Simulation summary

| Compound | Case | Method | Remark | Result |
|---|---|---|---|---|
| atom of chlorine adsorbed on SH- and H-functionalized Ge(100)-2×1 (one of each on every dimer, SH groups aligned on the same side of the row) | 0.78 adsorbates per nm² | r2SCAN+rVV10 | a self-trapped state could be lower; the gap nearly closes, so it's sensitive to the cell and method | Bader charge on the adsorbate (net, positive for electron loss) -0.69 e; adsorption-induced vacuum level shift 0.49 eV; absolute Hirshfeld spin moment of the adsorbate 0.04 μB |
| atomic N adsorbed on TiN(111), with a full layer of O in the places of the next N | 1.08 adsorbates per nm² | r2SCAN+rVV10 | an idealized termination; a bond of the surface opens | Bader charge on the adsorbate (net, positive for electron loss) -0.98 e; ΔΦ_ads -0.74 eV; absolute Hirshfeld spin moment of the adsorbate 0.00 μB |